At the RPBE ΔSCF on r2SCAN+rVV10 geometries level, a surface Ta atom (bonded to H and 10 Ta, and to O of the adsorbate; 0.1 Å above the adsorbate-free surface's top heavy atom) beside reacted iPrOH (split into C3H7O (on Ta) and H (on Ta)) on pristine tantalum (110) substrate (surface concentration Γ = 0.81 nm⁻²) (remark: other products may be lower) shows a core-level Ta 4f7/2 binding energy (from the Fermi level, calibrated to one measured line) of 22.22 eV and a core-level Ta 4f7/2 binding-energy shift (relative to the substrate's own line) of 0.65 eV.